Computed values

Task: estimate the ωB97M-V/SMD//B3LYP-D4 result for the cleavage of the Si-H bond of SiH$_{2}$(GeH$_{3}$)-H (a cluster model of SiGe) by OH⁻ with N(CH$_{3}$)$_{4}$⁺ in aqueous solution (3 additional explicit water molecules, 1 M preassociated etchant, associative pathway) (remark: this method missed its lab check).
Answer: electronic energy of the post-reactive complex measured from the reactants at infinite separation -99.1 kJ/mol